Computed values

crystal  symmetry  functional  result  expt.
Cd<sub>6</sub>S<sub>3</sub>Te<sub>2</sub>Se  No. 157  PBE  crystallographic density D<sub>x</sub> 5.123 g/cm³; mean nearest-neighbour (NN) spacing 2.629 Å; unit-cell edge length a 7.590 Å; unit-cell edge length c 7.178 Å; average nearest-neighbor distance around Se (CN = 4) 2.660 Å; average nearest-neighbor distance around Te (CN = 4) 2.818 Å  -
Ge<sub>2</sub>BiSbTeSe<sub>4</sub>  No. 8  PBEsol  crystallographic density D<sub>x</sub> 6.388 g/cm³; mean nearest-neighbour (NN) spacing 2.673 Å; unit-cell edge length a 12.72 Å; b-axis length 5.766 Å; unit-cell edge length c 9.100 Å; lattice parameter β (conventional cell) 134.3 °  -
YSc2In2N5  Imm2  PBE  crystallographic density D<sub>x</sub> 6.234 g/cm³; mean nearest-neighbour (NN) spacing 2.290 Å; unit-cell edge length a 3.311 Å; b-axis length 4.697 Å; unit-cell edge length c 16.39 Å; average nearest-neighbor distance around Sc (CN = 6) 2.297 Å  -
BiSi<sub>3</sub>  No. 229  r2SCAN  crystallographic density D<sub>x</sub> 5.848 g/cm³; mean nearest-neighbour (NN) spacing 2.751 Å; average nearest-neighbor distance around Si (CN = 6) 2.751 Å; average nearest-neighbor distance around Bi (CN = 6) 2.751 Å  -
YTaO<sub>4</sub>  No. 4  PBEsol  crystallographic density D<sub>x</sub> 7.889 g/cm³; mean nearest-neighbour (NN) spacing 2.032 Å; unit-cell edge length a 5.134 Å; b-axis length 5.176 Å; unit-cell edge length c 5.337 Å; lattice parameter β (conventional cell) 97.64 °  YTaO4 (phase not stated): density = 7.5 g/cm³ (Nb-activated phosphor)
La<sub>3</sub>AgAu<sub>3</sub>Sn<sub>4</sub>  No. 8  PBEsol  crystallographic density D<sub>x</sub> 9.908 g/cm³; mean nearest-neighbour (NN) spacing 2.884 Å; unit-cell edge length a 17.17 Å; b-axis length 4.679 Å; unit-cell edge length c 7.337 Å; lattice parameter β (conventional cell) 115.2 °  -
Bi<sub>3</sub>SbI<sub>12</sub>  No. 146  PBE+D3(BJ)  crystallographic density D<sub>x</sub> 5.646 g/cm³; mean nearest-neighbour (NN) spacing 3.066 Å; unit-cell edge length a 7.494 Å; unit-cell edge length c 41.21 Å; average nearest-neighbor distance around Bi (CN = 6) 3.095 Å; average nearest-neighbor distance around Sb (CN = 6) 3.039 Å  -
K<sub>4</sub>Na<sub>4</sub>Si<sub>3</sub>GeAs<sub>8</sub>  No. 5  PBE  crystallographic density D<sub>x</sub> 2.953 g/cm³; mean nearest-neighbour (NN) spacing 2.751 Å; unit-cell edge length a 9.340 Å; b-axis length 12.91 Å; unit-cell edge length c 9.383 Å; lattice parameter β (conventional cell) 92.56 °  -